DFT results

NbS₂ (niobium(IV) sulfide) (No. 63) by r²SCAN+rVV10 -> E_exfol 22.8 meV/Å^2, energy cost per atom of exfoliating a layer 73 meV/atom, ionization potential (IP) of the isolated layer 6.33 eV, monolayer electron affinity χ 6.05 eV